Computed values

| Compound | Case | Theory | Remark | Result |
|---|---|---|---|---|
| bare β-Si3N4(0001) | surface N atom (bonded to 2 Si, and to C and Mo of the adsorbate; 0.3 Å below the adsorbate-free surface's top heavy atom) beside reacted Mo(CO)6 (split into C5MoO5 (on N and Si) and CO (on N and Si)), coverage 0.67 per nm² | r²SCAN on r²SCAN+rVV10 geometries | the surface is metastable, as it has a lower form; other products may be lower | ground-state Bader charge of N -1.84 e; final-state Bader charge of N, including the core-hole charge -1.53 e |
| dissociation of Ta(NH$_2$)I$_5$* into Ta(NH$_2$)I$_4$* and I* on N-terminated ε-TaN(10$\bar{1}$1) | - | r²SCAN+rVV10//rev-vdW-DF2 | this method puts whole depositions too far uphill | Δ$_r$E for separately adsorbed species -3.76 eV |
| amorphous indium zinc oxide with an atomic In:Zn ratio of 1:5 | O atom (neighbours Zn at 1.89 Å (which has 4 O), Zn at 1.97 Å (4 O), Zn at 1.98 Å (4 O), Zn at 2.05 Å (4 O)), quenched sample no. 5, free of defects | r²SCAN | not checked against measurements; a learned potential made the glass | O 1s binding energy shift in the initial-state approximation, relative to the O mean in the pristine film 0.07 eV |
| the second transition state in the aqueous cleavage of the W-O bond of WO2(OH)-OWO2OH (a cluster model of WO3) by HF2⁻ | 3 further explicit waters, etchant at 1 mol/L, a path on which the metal first binds the new group; at this point: W-F forms and H transfer | B3LYP-D4/C-PCM | - | magnitude of the imaginary frequency ν‡ 58 1/cm; d(W–F) of the forming bond 2.874 Å; forming bond–leaving group bond angle 74 ° |
| alpha-quartz GeO$_2$ | Cr incorporated on the Ge sublattice ($\mathrm{Cr_{Ge}}$) | HSE | less sure for a partly filled d or f shell; the host's gap may be too narrow; this method missed its lab check | (0/-) acceptor level below the conduction band 0.93 eV |
| clean Au(111) | ordered monolayer of the phosphonic acid C11H25O4P (R-PO(OH)2 → RPO3H* + ½ H2, R = 11-hydroxyundecyl), surface density 3.43 molecules per nm², 1 in each cell | BEEF-vdW on rev-vdW-DF2 geometries | not checked against measurements; without the herringbone reconstruction | grafting energy per molecule from the vapour onto the ungrafted surface (favourable when negative) -0.76 eV; WF of the uncoated surface 5.35 eV |
| amorphous Y2Si2O7 | reaction Y-O + NH3 → Y-NH2 + H-O of one molecule with one Y-O bond, at one 2.37 Å bond picked as typical, with the attacked Y bonded to 7 O, and the leaving O to 1 Si and 2 Y at angles of 87° and 129° to the bond | r²SCAN+rVV10 | a learned potential made the glass; other bonds change too; the attacked bond doesn't fully break | ZPE correction to the reaction energy (from the gas-phase molecule and pristine glass) 0.13 eV |
| H interstitial in amorphous In-Si-O (In:Si = 14:1) | avg. over sites | HSE | a learned potential made the glass; probably too shallow; leaves out levels buried in the valence band, so may be too shallow | ε$_{occ}$(H) − E$_{CBM}$, q = -1 -1.50 eV |